Q: What does PBEsol+DMFT give for NbV2C in Cmcm?
A: The largest local d moment surviving at long times in the paramagnet is 0.094 μ_B, the maximum equal-time d-shell moment is 1.786 μ_B and the quasiparticle mass renormalization is 1.189.

Q: What does PBEsol+DMFT give for Cr4Al11 in No. 2?
A: The largest local d moment surviving at long times in the paramagnet is 1.568 μ_B, the maximum equal-time d-shell moment is 2.485 μ_B and the quasiparticle mass renormalization is 2.397.

Task: estimate the PBEsol+DMFT result for Heusler TiCo2Al in No. 225 (+2% uniaxial strain parallel to [001]).
Answer: largest local d moment surviving at long times in the paramagnet 0.337 μ_B, maximum equal-time d-shell moment 1.582 μ_B and quasiparticle mass renormalization 1.638

Task: estimate the PBEsol+DMFT result for Rb2VI5Br in No. 107.
Answer: largest local d moment surviving at long times in the paramagnet 1.292 μ_B, maximum equal-time d-shell moment 1.911 μ_B and quasiparticle mass renormalization 3.305

Task: estimate the PBEsol+DMFT result for Ca2MgRhO6 in R-3 (on the lattice of Sr2MgRhO6).
Answer: largest local d moment surviving at long times in the paramagnet 1.680 μ_B and maximum equal-time d-shell moment 2.168 μ_B

Task: estimate the PBEsol+DMFT result for TaNb2MoCo8 in P3m1 (at 2.5 GPa).
Answer: largest local d moment surviving at long times in the paramagnet 0.330 μ_B, maximum equal-time d-shell moment 1.792 μ_B and quasiparticle mass renormalization 1.403

Task: estimate the PBEsol+DMFT result for RhCo2Ni2Al5 in No. 123.
Answer: largest local d moment surviving at long times in the paramagnet 0.207 μ_B, maximum equal-time d-shell moment 1.331 μ_B and quasiparticle mass renormalization 1.331

Task: estimate the PBEsol+DMFT result for Ir3Pd in No. 59 (constrained to the Co3Pd lattice).
Answer: largest local d moment surviving at long times in the paramagnet 0.044 μ_B, maximum equal-time d-shell moment 0.840 μ_B and quasiparticle mass renormalization 1.015

Task: estimate the PBEsol+DMFT result for CuNiPt6 in No. 139.
Answer: largest local d moment surviving at long times in the paramagnet 0.353 μ_B, maximum equal-time d-shell moment 1.081 μ_B and quasiparticle mass renormalization 1.179

Q: What does PBEsol+DMFT give for NbS in P-6m2 (+0.75% uniaxial strain along [1-100])?
A: The largest local d moment surviving at long times in the paramagnet is 0.103 μ_B, the maximum equal-time d-shell moment is 1.719 μ_B and the quasiparticle mass renormalization is 1.120.

Task: estimate the PBEsol+DMFT result for NbMnGaC in No. 187 (constrained to the VMnGaC lattice).
Answer: largest local d moment surviving at long times in the paramagnet 0.702 μ_B, maximum equal-time d-shell moment 1.993 μ_B and quasiparticle mass renormalization 1.741

Q: What does PBEsol+DMFT give for HfNi6As in No. 123?
A: The largest local d moment surviving at long times in the paramagnet is 0.069 μ_B, the maximum equal-time d-shell moment is 1.014 μ_B and the quasiparticle mass renormalization is 1.374.

Q: What does PBEsol+DMFT give for Hf4CrCN4 in No. 107?
A: The largest local d moment surviving at long times in the paramagnet is 3.023 μ_B and the maximum equal-time d-shell moment is 3.285 μ_B.

Task: estimate the PBEsol+DMFT result for HgMn6Se7 in I-4m2.
Answer: largest local d moment surviving at long times in the paramagnet 4.819 μ_B and maximum equal-time d-shell moment 4.837 μ_B

Q: What does PBEsol+DMFT give for Co3Ni2Cu in P4mm?
A: The largest local d moment surviving at long times in the paramagnet is 1.084 μ_B, the maximum equal-time d-shell moment is 1.669 μ_B and the quasiparticle mass renormalization is 2.439.

Task: estimate the PBEsol+DMFT result for LaMn2SiN in No. 63 (-1.5% uniaxial strain parallel to [100]).
Answer: largest local d moment surviving at long times in the paramagnet 3.518 μ_B and maximum equal-time d-shell moment 3.733 μ_B

Task: estimate the PBEsol+DMFT result for HfTaMoS6 in R3.
Answer: largest local d moment surviving at long times in the paramagnet 2.143 μ_B and maximum equal-time d-shell moment 2.588 μ_B

Q: What does PBEsol+DMFT give for Co5CuTi6 in Cmmm?
A: The largest local d moment surviving at long times in the paramagnet is 0.416 μ_B, the maximum equal-time d-shell moment is 1.635 μ_B and the quasiparticle mass renormalization is 1.501.

Q: What does PBEsol+DMFT give for RuCo2NiAl2 in No. 156 (at a pressure of 2.5 GPa)?
A: The largest local d moment surviving at long times in the paramagnet is 0.347 μ_B, the maximum equal-time d-shell moment is 1.437 μ_B and the quasiparticle mass renormalization is 1.617.

Q: What does PBEsol+DMFT give for TiPt2CoGe2 in No. 187 (at a pressure of 3 GPa)?
A: The largest local d moment surviving at long times in the paramagnet is 0.405 μ_B, the maximum equal-time d-shell moment is 1.655 μ_B and the quasiparticle mass renormalization is 1.371.

Q: What does PBEsol+DMFT give for FeCo4Ga3 in No. 166 ((0001) biaxial strain, ε = -3%)?
A: The largest local d moment surviving at long times in the paramagnet is 2.494 μ_B and the maximum equal-time d-shell moment is 2.717 μ_B.

Q: What does PBEsol+DMFT give for Cr3Ir in No. 223?
A: The largest local d moment surviving at long times in the paramagnet is 0.462 μ_B, the maximum equal-time d-shell moment is 2.054 μ_B and the quasiparticle mass renormalization is 1.429.

Task: estimate the PBEsol+DMFT result for Mn3Fe3Pt2Ni2 in P4mm.
Answer: largest local d moment surviving at long times in the paramagnet 3.653 μ_B and maximum equal-time d-shell moment 3.793 μ_B

Task: estimate the PBEsol+DMFT result for ScMn2 in No. 227 (constrained to the HoMn2 lattice).
Answer: largest local d moment surviving at long times in the paramagnet 1.000 μ_B, maximum equal-time d-shell moment 2.344 μ_B and quasiparticle mass renormalization 2.117

Task: estimate the PBEsol+DMFT result for Fe5Pt4Ni in No. 123.
Answer: largest local d moment surviving at long times in the paramagnet 2.504 μ_B and maximum equal-time d-shell moment 2.761 μ_B

Q: What does PBEsol+DMFT give for CaFeNiSi2 in No. 119 ((001) biaxial strain, ε = -2%)?
A: The largest local d moment surviving at long times in the paramagnet is 0.234 μ_B, the maximum equal-time d-shell moment is 1.687 μ_B and the quasiparticle mass renormalization is 1.252.

Q: What does PBEsol+DMFT give for CoNiAgAl3 in No. 99?
A: The largest local d moment surviving at long times in the paramagnet is 0.284 μ_B, the maximum equal-time d-shell moment is 1.317 μ_B and the quasiparticle mass renormalization is 1.445.

Q: What does PBEsol+DMFT give for Sc5RhAu4 in P4/mmm (on the lattice of Sc5RhPd4)?
A: The largest local d moment surviving at long times in the paramagnet is 0.045 μ_B, the maximum equal-time d-shell moment is 1.177 μ_B and the quasiparticle mass renormalization is 1.014.

Q: What does PBEsol+DMFT give for FeC6Sn2N6 in No. 147?
A: The largest local d moment surviving at long times in the paramagnet is 0.000 μ_B and the maximum equal-time d-shell moment is 1.439 μ_B.

Task: estimate the PBEsol+DMFT result for ordered Mo0.375W0.625 in No. 229.
Answer: largest local d moment surviving at long times in the paramagnet 0.066 μ_B, maximum equal-time d-shell moment 1.713 μ_B and quasiparticle mass renormalization 1.044

Q: What does PBEsol+DMFT give for CdI2-type VTe2?
A: The largest local d moment surviving at long times in the paramagnet is 0.953 μ_B, the maximum equal-time d-shell moment is 2.121 μ_B and the quasiparticle mass renormalization is 1.917.

Task: estimate the PBEsol+DMFT result for L12 PtNi3 in Pm-3m (+3% uniaxial strain along [110]).
Answer: largest local d moment surviving at long times in the paramagnet 0.325 μ_B, maximum equal-time d-shell moment 1.056 μ_B and quasiparticle mass renormalization 1.982